Computed values

orthorhombic TiCoNiCu (#47) by PBEsol -> lattice constant a 3.337 Å, lattice constant b 3.616 Å, lattice constant c 3.791 Å, density 8.314 g/cm³, mean distance to the nearest neighbour 2.460 Å
monoclinic carbon tetraiodide (CI4) (#15), at 8 GPa by HSE06+D3 -> lattice constant a 11.18 Å, lattice constant b 5.199 Å, lattice constant c 10.25 Å, density 6.477 g/cm³, mean distance to the nearest neighbour 2.127 Å, mean distance from the I site to its first shell of neighbours 2.128 Å [measured: CI4 (cubic) at ambient pressure: density 4.34 g/cm³ (293 K)]
orthorhombic MoNiAg2Al6 (#38), -1% uniaxial strain along [100] by r2SCAN -> lattice constant a 4.436 Å, lattice constant b 4.445 Å, lattice constant c 15.06 Å, density 5.953 g/cm³, mean distance to the nearest neighbour 2.585 Å, shortest distance from Al to its first shell of neighbours 2.451 Å
monoclinic PdV2Te6 (#12) by r2SCAN+D3(BJ) -> lattice constant a 13.92 Å, lattice constant b 3.662 Å, lattice constant c 8.887 Å, density 7.325 g/cm³, mean distance to the nearest neighbour 2.660 Å, β of the conventional cell 102.8 °